compound	symmetry	case	functional	result
tetragonal Ag$_2$InAlTe$_4$	I$\bar{4}$	electrons	r2SCAN + SOC	S (900 K, doping 1e+18 cm⁻³) -408 μV K⁻¹; S (900 K, doping 1e+19 cm⁻³) -234 μV K⁻¹; S (900 K, doping 1e+20 cm⁻³) -136 μV K⁻¹
cubic NbCoSn	F$\bar{4}$3m	-	r2SCAN	C$_{11}$ 318 GPa; C$_{12}$ 95.1 GPa; C$_{44}$ 71.7 GPa
scheelite-type ThGeO$_4$	-	temperature: 300 K	r2SCAN	upper cut-off frequency enclosing 50% of the integrated spectral thermal conductivity κ(ω) 54 cm^-1; upper cut-off frequency enclosing 90% of the integrated spectral thermal conductivity κ(ω) 232 cm^-1
SrTeS3	Pna21	-	r2SCAN and r2SCAN+rVV10	ε$_∞$ 6.61; vibrational part of the static dielectric constant 7.06; refr. index 2.57; n$_{max}$ − n$_{min}$ 0.040; normal-incidence reflectivity from ε$_∞$ 0.193; electronic polarizability α$_e$ 20.7 Å³ per formula unit